We ran MACE-MPA-0 (machine-learned potential) on Ba2HgZnO4 (P2) and found that its volume is 19.3 Å^3/atom.
We ran optB88-vdW on SnGeO4 (I41/a) and found that its volume is 11.0 Å^3/atom.